First-principles data

Compound & Space group & Method & Result \\
\hline
CuZrS3 & P21/m & DFT-r2SCAN & electron effective mass along a direction 15° from [001] 1.6 m_e; electron effective mass along the b axis 2.6 m_e; effective electron mass at 15° to the a* axis 3.7 m_e \\
CsKIBr & R3m & r2SCAN+rVV10 & in-plane electron effective mass m*$_{ab}$ 0.38 m_e; m$_e$* along c 0.37 m_e \\
Na$_2$ReO$_3$ & #193 & DFT-r2SCAN & m$_e$* along c 0.29 m_e \\
K$_4$MgH$_6$ & #128 & DFT-r2SCAN & in-plane electron effective mass m*$_{ab}$ 0.55 m_e; m$_e$* along c 0.49 m_e \\
C$_4$H$_{10}$HgS$_2$ & #15 & r2SCAN+rVV10 & electron effective mass along the b axis 2.6 m_e; electron m* at 11° relative to the a axis 3.1 m_e; m$_e$* at 11° from the ab-plane normal 4.9 m_e \\
Cs$_4$AlSbCl$_{12}$ & #123 & r2SCAN+rVV10 & in-plane electron effective mass m*$_{ab}$ 1.2 m_e; m$_e$* along c 2.8 m_e \\
MnHfV$_2$O$_6$ & #1 & r2SCAN+U & effective electron mass at 24° to the a* axis 4.2 m_e; electron effective mass m$_e$* at 11° to [10−1] 9.9 m_e; electron effective mass m$_e$* at 19° to [01−1] 14 m_e \\
RbCrSe$_2$ & #166 & r2SCAN+rVV10 & in-plane electron effective mass m*$_{ab}$ 0.40 m_e; m$_e$* along c 0.79 m_e \\